DFT results

compound	case	method	remark	result
single gas-phase pair of neutral Mo and Te atoms	lowest state found, φ defined by V(r) = (Z_1Z_2e²/4πε_0r)φ(r)	scalar-relativistic r2SCAN	not checked against measurements	screening function φ(0.35 Å) 0.0945; screening function φ(0.4 Å) 0.0742; screening function φ(0.45 Å) 0.0600; screening function φ(0.5 Å) 0.0496; screening function φ(0.6 Å) 0.0342; screening function φ(0.7 Å) 0.0231
system of two uncharged Cs atoms in free space	lowest state found, φ defined by V(r) = (Z_1Z_2e²/4πε_0r)φ(r)	scalar-relativistic r2SCAN	not checked against measurements	screening function φ(0.8 Å) 0.0152; screening function φ(0.9 Å) 0.0111; screening function φ(1 Å) 0.00830; screening function φ(1.1 Å) 0.00636; screening function φ(1.2 Å) 0.00498; screening function φ(1.3 Å) 0.00395
an isolated pair of neutral H and Au atoms	lowest electronic state found, the interaction energy over the bare nuclei's repulsion	scalar-relativistic r2SCAN	not checked against measurements	screening function φ(1.3 Å) -0.00297
single gas-phase pair of neutral F and Br atoms	lowest state found, φ defined by V(r) = (Z_1Z_2e²/4πε_0r)φ(r)	scalar-relativistic r2SCAN	not checked against measurements	screening function φ(1.6 Å) -0.000797
single gas-phase pair of neutral S and Cl atoms	lowest state found, φ defined by V(r) = (Z_1Z_2e²/4πε_0r)φ(r)	scalar-relativistic r2SCAN	not checked against measurements	screening function φ(1 Å) 0.0191; screening function φ(1.1 Å) 0.0128; screening function φ(1.2 Å) 0.00819; screening function φ(1.3 Å) 0.00488; screening function φ(1.4 Å) 0.00257; screening function φ(1.5 Å) 0.000976
system of two uncharged Co atoms in free space	lowest state found, φ defined by V(r) = (Z_1Z_2e²/4πε_0r)φ(r)	scalar-relativistic r2SCAN	not checked against measurements	screening function φ(0.6 Å) 0.0336; screening function φ(0.7 Å) 0.0215
single gas-phase pair of neutral Mg and Rb atoms	lowest state found, φ defined by V(r) = (Z_1Z_2e²/4πε_0r)φ(r)	scalar-relativistic r2SCAN	not checked against measurements	screening function φ(3 Å) 0.000190; screening function φ(3.25 Å) 4.94e-05; screening function φ(3.5 Å) -3.91e-05
an isolated pair of neutral Ge and Y atoms	lowest electronic state found, the interaction energy over the bare nuclei's repulsion	scalar-relativistic r2SCAN	not checked against measurements	screening function φ(2.2 Å) -0.000182
single gas-phase pair of neutral Li and Te atoms	lowest state found, φ defined by V(r) = (Z_1Z_2e²/4πε_0r)φ(r)	scalar-relativistic r2SCAN	not checked against measurements	screening function φ(0.8 Å) 0.0303; screening function φ(0.9 Å) 0.0218; screening function φ(1 Å) 0.0160; screening function φ(1.1 Å) 0.0119; screening function φ(1.2 Å) 0.00890; screening function φ(1.3 Å) 0.00657
an isolated pair of neutral S and Pt atoms	lowest electronic state found, the interaction energy over the bare nuclei's repulsion	scalar-relativistic r2SCAN	not checked against measurements; lacks spin-orbit coupling, which matters here	screening function φ(1.6 Å) 0.000100; screening function φ(1.8 Å) -0.000359; screening function φ(2 Å) -0.000526
single gas-phase pair of neutral Sc and Kr atoms	lowest state found, φ defined by V(r) = (Z_1Z_2e²/4πε_0r)φ(r)	scalar-relativistic r2SCAN	not checked against measurements	screening function φ(1.2 Å) 0.00702; screening function φ(1.3 Å) 0.00527; screening function φ(1.4 Å) 0.00396; screening function φ(1.5 Å) 0.00297; screening function φ(1.6 Å) 0.00222; screening function φ(1.8 Å) 0.00121
single gas-phase pair of neutral O and Cd atoms	lowest state found, φ defined by V(r) = (Z_1Z_2e²/4πε_0r)φ(r)	scalar-relativistic r2SCAN	not checked against measurements	screening function φ(1.8 Å) -0.000301; screening function φ(2 Å) -0.000468
single gas-phase pair of neutral Sr and Pb atoms	lowest state found, φ defined by V(r) = (Z_1Z_2e²/4πε_0r)φ(r)	scalar-relativistic r2SCAN	not checked against measurements; lacks spin-orbit coupling, which matters here	screening function φ(1.1 Å) 0.00459; screening function φ(1.2 Å) 0.00337; screening function φ(1.3 Å) 0.00250; screening function φ(1.4 Å) 0.00187; screening function φ(1.5 Å) 0.00139; screening function φ(1.6 Å) 0.00104
single gas-phase pair of neutral O and Bi atoms	lowest state found, φ defined by V(r) = (Z_1Z_2e²/4πε_0r)φ(r)	scalar-relativistic r2SCAN	not checked against measurements	screening function φ(0.2 Å) 0.218; screening function φ(0.25 Å) 0.170; screening function φ(0.3 Å) 0.132; screening function φ(0.35 Å) 0.104; screening function φ(0.4 Å) 0.0838; screening function φ(0.45 Å) 0.0682
an isolated pair of neutral Nb and Pd atoms	lowest electronic state found, the interaction energy over the bare nuclei's repulsion	scalar-relativistic r2SCAN	not checked against measurements	screening function φ(1.3 Å) 0.00208; screening function φ(1.4 Å) 0.00132; screening function φ(1.5 Å) 0.000802; screening function φ(1.6 Å) 0.000448; screening function φ(1.8 Å) 4.53e-05; screening function φ(2 Å) -0.000138
single gas-phase pair of neutral Ti and Sn atoms	lowest state found, φ defined by V(r) = (Z_1Z_2e²/4πε_0r)φ(r)	scalar-relativistic r2SCAN	not checked against measurements	screening function φ(0.25 Å) 0.177; screening function φ(0.3 Å) 0.138; screening function φ(0.35 Å) 0.108; screening function φ(0.4 Å) 0.0867; screening function φ(0.45 Å) 0.0706; screening function φ(0.5 Å) 0.0584
an isolated pair of neutral La and Lu atoms	lowest electronic state found, the interaction energy over the bare nuclei's repulsion	scalar-relativistic r2SCAN	not checked against measurements	screening function φ(0.4 Å) 0.0583; screening function φ(0.45 Å) 0.0451; screening function φ(0.5 Å) 0.0356; screening function φ(0.6 Å) 0.0231; screening function φ(0.7 Å) 0.0153; screening function φ(0.8 Å) 0.0103
single gas-phase pair of neutral Cu and Ru atoms	lowest state found, φ defined by V(r) = (Z_1Z_2e²/4πε_0r)φ(r)	scalar-relativistic r2SCAN	not checked against measurements	screening function φ(1.3 Å) 0.00201; screening function φ(1.4 Å) 0.00132; screening function φ(1.5 Å) 0.000847; screening function φ(1.6 Å) 0.000489; screening function φ(1.8 Å) 5.71e-05; screening function φ(2 Å) -0.000148
single gas-phase pair of neutral Zr and Os atoms	lowest state found, φ defined by V(r) = (Z_1Z_2e²/4πε_0r)φ(r)	scalar-relativistic r2SCAN	not checked against measurements	screening function φ(0.35 Å) 0.0818; screening function φ(0.4 Å) 0.0642; screening function φ(0.45 Å) 0.0506; screening function φ(0.5 Å) 0.0397; screening function φ(0.6 Å) 0.0253; screening function φ(0.7 Å) 0.0169
single gas-phase pair of neutral Y and In atoms	lowest state found, φ defined by V(r) = (Z_1Z_2e²/4πε_0r)φ(r)	scalar-relativistic r2SCAN	not checked against measurements	screening function φ(0.7 Å) 0.0244; screening function φ(0.8 Å) 0.0167; screening function φ(0.9 Å) 0.0115; screening function φ(1 Å) 0.00814; screening function φ(1.1 Å) 0.00589; screening function φ(1.2 Å) 0.00434
single gas-phase pair of neutral Br and Mo atoms	lowest state found, φ defined by V(r) = (Z_1Z_2e²/4πε_0r)φ(r)	scalar-relativistic r2SCAN	not checked against measurements	screening function φ(1.3 Å) 0.00309; screening function φ(1.4 Å) 0.00214; screening function φ(1.5 Å) 0.00145; screening function φ(1.6 Å) 0.000926; screening function φ(1.8 Å) 0.000244; screening function φ(2 Å) -0.000122
single gas-phase pair of neutral Au and Pb atoms	lowest state found, φ defined by V(r) = (Z_1Z_2e²/4πε_0r)φ(r)	scalar-relativistic r2SCAN	not checked against measurements; lacks spin-orbit coupling, which matters here	screening function φ(2 Å) 3.88e-05; screening function φ(2.2 Å) -3.34e-05; screening function φ(2.4 Å) -6.59e-05
single gas-phase pair of neutral Xe and Tl atoms	lowest state found, φ defined by V(r) = (Z_1Z_2e²/4πε_0r)φ(r)	scalar-relativistic r2SCAN	not checked against measurements	screening function φ(0.9 Å) 0.00857; screening function φ(1 Å) 0.00607; screening function φ(1.1 Å) 0.00432
single gas-phase pair of neutral Ne and Rb atoms	lowest state found, φ defined by V(r) = (Z_1Z_2e²/4πε_0r)φ(r)	scalar-relativistic r2SCAN	not checked against measurements	screening function φ(3 Å) 2.9e-05